DFT results

TASK gives H interstitial near the amorphous SiO2/amorphous InGaZnO4 interface (on the a-InGaZnO4 side, 0.9 Å from interface 1, bonds: 1 O at charge +1, 2 Ga at charge -1) (remark: one site in one model; a metastable level in HSE06; the glass itself may hold the carrier; the same calculation in HSE06 missed its lab check) a (0/-1) charge transition level above the a-InGaZnO4 VBM of 0.73 eV.
HISS predicts that a complex of a Ga vacancy and added H near the a-Al2O3/a-InGaZnO4 heterointerface (in the amorphous InGaZnO4, 2.2 Å away from interface 1) (remark: one site in one model; a metastable level in HSE06; the glass itself may hold the carrier; the passivant doesn't stay bonded at the defect; includes a wider rearrangement of the stack; an unsure charge correction; its depth differs with its charge; the same calculation in HSE06 missed its lab check) has a (0/-1) charge transition level above the a-InGaZnO4 VBM of 2.81 eV.
HSE06 predicts that V_O near the a-HfO2/a-InGaZnO4 interface (in the amorphous HfO2, 0.0 Å away from interface 1) (remark: one site in one model; one charge is only metastable; includes a wider rearrangement of the stack; this method missed its lab check) has a (+1/0) charge transition level above the a-InGaZnO4 VBM of 2.69 eV.